First-principles data

DD-PBE0 run on PbCaCl₂I₂ (P1̄) finished: theoretical E_g = 4.65 eV